{"compound": "reaction Pt(CH2CHCH2)2* + H* → Pt(CH2CHCH2)* + CH3CHCH2* on Si-terminated PtSi(011) (axes b < a < c) precovered with 2.5 H per nm²", "system": "lateral cell area: 1.58 nm²", "method": "rev-vdW-DF2", "remark": "the barrier may be too low, as DFT didn't follow the whole path; DFT didn't follow the whole path", "dTS(Pt-C), breaking bond [Å]": 2.30, "carbon-hydrogen distance in the activated complex (bond being formed) [Å]": 1.51, "magnitude of the TS imaginary frequency with the slab atoms held fixed [cm⁻¹]": 1303, "net Bader charge of the adsorbate at the transition state [e]": -1.72, "zero-point energy correction to the forward activation energy [eV]": -0.11}